Calculations on a freestanding sheet of S5SeTa3 with DFT-PBE (remark: doubtful: the cell and its end members may not have kept one structure) yield a ΔE_mix vs. isostructural 2D TaS2 and 2D TaSe2 of -1.310 meV atom⁻¹.